{"compound": "neutral N atom interacting with a neutral Ca atom in vacuum", "system": "lowest electronic state found, positive if the Ca end is positive", "method": "scalar-relativistic r2SCAN", "dipole moment with the atoms 0.9 Å apart [D]": 1.60, "dipole moment with the atoms 1 Å apart [D]": 1.30, "dipole moment with the atoms 1.1 Å apart [D]": 2.25, "dipole moment with the atoms 1.2 Å apart [D]": 3.18, "dipole moment with the atoms 1.3 Å apart [D]": 4.09, "dipole moment with the atoms 1.4 Å apart [D]": 5.08}
{"compound": "gaseous Mo(tBu)F5", "system": "name: (tert-butyl)pentafluoromolybdenum", "method": "ωB97M-V without VV10//ωB97X-D3(BJ)", "net dipole moment [D]": 4.04}
{"compound": "gaseous Mo(CH3)Cl3", "method": "ωB97X-D3(BJ)", "net dipole moment [D]": 1.55}
{"compound": "gaseous SiCl3I", "system": "name: trichloroiodosilane", "method": "ωB97M-V without VV10//ωB97X-D3(BJ)", "net dipole moment [D]": 0.43}
{"compound": "gaseous BBr3(thf)", "system": "name: tribromo(tetrahydrofuran)boron", "method": "ωB97M-V without VV10//ωB97X-D3(BJ)", "net dipole moment [D]": 7.31}
{"compound": "gaseous CoClI", "method": "ωB97X-D3(BJ)", "net dipole moment [D]": 0.71}
{"compound": "an isolated pair of neutral C and Zr atoms", "system": "lowest electronic state found, positive if the Zr end is positive", "method": "scalar-relativistic r2SCAN", "dipole moment with the atoms 0.9 Å apart [D]": 2.74, "dipole moment with the atoms 1 Å apart [D]": 3.27, "dipole moment with the atoms 1.1 Å apart [D]": 3.09, "dipole moment with the atoms 1.2 Å apart [D]": 4.16, "dipole moment with the atoms 1.3 Å apart [D]": 4.97, "dipole moment with the atoms 1.4 Å apart [D]": 5.77}
{"compound": "an isolated pair of neutral V and Ba atoms", "system": "lowest electronic state found, positive if the Ba end is positive", "method": "scalar-relativistic r2SCAN", "dipole moment with the atoms 0.3 Å apart [D]": 0.86, "dipole moment with the atoms 0.35 Å apart [D]": -0.42, "dipole moment with the atoms 0.4 Å apart [D]": -2.07, "dipole moment with the atoms 0.45 Å apart [D]": -1.52, "dipole moment with the atoms 0.5 Å apart [D]": -1.77, "dipole moment with the atoms 0.6 Å apart [D]": -2.05}
{"compound": "neutral Cu atom interacting with a neutral Os atom in vacuum", "system": "lowest electronic state found, positive if the Os end is positive", "method": "scalar-relativistic r2SCAN", "dipole moment with the atoms 1.4 Å apart [D]": 1.12, "dipole moment with the atoms 1.5 Å apart [D]": 0.79, "dipole moment with the atoms 1.6 Å apart [D]": 0.41, "dipole moment with the atoms 1.8 Å apart [D]": -0.19, "dipole moment with the atoms 2 Å apart [D]": 0.04, "dipole moment with the atoms 2.2 Å apart [D]": -0.27}
{"compound": "an isolated pair of neutral Be and Cs atoms", "system": "lowest electronic state found, positive if the Cs end is positive", "method": "scalar-relativistic r2SCAN", "dipole moment with the atoms 0.9 Å apart [D]": 1.39, "dipole moment with the atoms 1 Å apart [D]": 1.95, "dipole moment with the atoms 1.1 Å apart [D]": 2.54, "dipole moment with the atoms 1.2 Å apart [D]": 3.18, "dipole moment with the atoms 1.3 Å apart [D]": 3.82, "dipole moment with the atoms 1.4 Å apart [D]": 4.41}
{"compound": "gaseous MoO2MeCl", "system": "name: chloro(methyl)dioxomolybdenum", "method": "ωB97M-V without VV10//ωB97X-D3(BJ)", "net dipole moment [D]": 2.46}
{"compound": "gaseous PbBr2", "system": "from the crystal with space group Pnma, 4 formula units per primitive cell", "method": "rev-vdW-DF2", "permanent electric dipole moment (μ) [D]": 4.07, "lowest vibrational frequency in the harmonic approximation [cm⁻¹]": 61}
{"compound": "gaseous VO(CH3)Cl2", "method": "ωB97X-D3(BJ)", "net dipole moment [D]": 2.08}
{"compound": "gaseous AsH2(NEtMe)", "method": "PBE0-D3(BJ)", "permanent electric dipole moment [D]": 0.94, "HOMO level [eV]": -6.36, "calculated E_gap (HOMO-LUMO) [eV]": 6.06, "zero-point vibrational energy [kJ/mol]": 331.8, "S°_298 [J/(mol K)]": 361, "harmonic wavenumber of the most intense infrared absorption [cm⁻¹]": 2073}
{"compound": "gaseous ZnMe2(SMe2)", "system": "name: (dimethyl sulfide)dimethylzinc", "method": "ωB97M-V without VV10//ωB97X-D3(BJ)", "net dipole moment [D]": 3.11}
{"compound": "gaseous BCl2(NHMe)", "system": "name: dichloro(methylamino)borane", "method": "ωB97M-V without VV10//ωB97X-D3(BJ)", "net dipole moment [D]": 3.01}
{"compound": "an isolated pair of neutral Cr and In atoms", "system": "lowest electronic state found, positive if the In end is positive", "method": "scalar-relativistic r2SCAN", "dipole moment with the atoms 0.25 Å apart [D]": -0.64, "dipole moment with the atoms 0.3 Å apart [D]": 1.60, "dipole moment with the atoms 0.35 Å apart [D]": 1.74, "dipole moment with the atoms 0.4 Å apart [D]": 1.52, "dipole moment with the atoms 0.45 Å apart [D]": 0.99, "dipole moment with the atoms 0.5 Å apart [D]": 0.59}
{"compound": "gaseous Zr(SiCl3)Cl3", "method": "PBE0-D3(BJ)", "permanent electric dipole moment [D]": 2.17, "HOMO level [eV]": -7.99, "calculated E_gap (HOMO-LUMO) [eV]": 4.69, "zero-point vibrational energy [kJ/mol]": 25.0, "S°_298 [J/(mol K)]": 486, "harmonic wavenumber of the most intense infrared absorption [cm⁻¹]": 563}
{"compound": "gaseous NSi2H6", "system": "name: disilylaminyl radical", "method": "ωB97M-V without VV10//ωB97X-D3(BJ)", "net dipole moment [D]": 0.69}
{"compound": "gaseous Y(OAc)3", "method": "PBE0-D3(BJ)", "permanent electric dipole moment [D]": 0.04, "HOMO level [eV]": -8.39, "calculated E_gap (HOMO-LUMO) [eV]": 7.95, "zero-point vibrational energy [kJ/mol]": 402.1, "S°_298 [J/(mol K)]": 557, "harmonic wavenumber of the most intense infrared absorption [cm⁻¹]": 1515}
{"compound": "gaseous AsOI2", "system": "name: diiodooxoarsenic", "method": "ωB97M-V without VV10//ωB97X-D3(BJ)", "net dipole moment [D]": 2.47}
{"compound": "gaseous MoO2Cl(OEt)", "system": "name: chloro(ethoxo)dioxomolybdenum", "method": "ωB97M-V without VV10//ωB97X-D3(BJ)", "net dipole moment [D]": 3.81}
{"compound": "gaseous Bi(iPr)Cl2", "method": "PBE0-D3(BJ)", "permanent electric dipole moment [D]": 4.06, "HOMO level [eV]": -7.21, "calculated E_gap (HOMO-LUMO) [eV]": 5.35, "zero-point vibrational energy [kJ/mol]": 249.8, "S°_298 [J/(mol K)]": 418, "harmonic wavenumber of the most intense infrared absorption [cm⁻¹]": 3028}
{"compound": "gaseous TaS2", "system": "name: tantalum disulfide", "method": "ωB97M-V without VV10//ωB97X-D3(BJ)", "net dipole moment [D]": 5.12}